Simulation summary

Calculations on BAlAsBi in No. 156 with r2SCAN+rVV10 yield a heat of formation of 0.15 eV atom⁻¹.

Calculations on ordered Hf1.5Ti1.5N2 in No. 155 with DFT (r2SCAN) yield a heat of formation of -1.60 eV atom⁻¹.

Calculations on Ge2Ga2S5 in No. 164 with PET-OMat-S (machine-learned potential) (remark: doubtful: it includes the strain energy of another functional's geometry) yield a heat of formation of -0.37 eV atom⁻¹.

With DFT (LDA), we obtain for HfCoSi in No. 216 a heat of formation of -0.65 eV atom⁻¹.